DFT results

compound  system  method  remark  average length of the stretching bonds [Å]
α-cristobalite SiO2(101) with 4.9 single silanols per nm²  band of the Hf-Cl stretch of Cl bonded to Hf (2 modes per cell) at the reacting site after the step O-HfCl3* + H2Se → O-HfCl2(SeH)* + HCl (earlier: HfCl4 binds at O-H and loses Cl as HCl), 1.6 nm² cell  GGA-PBEsol  the product may have lower forms  2.342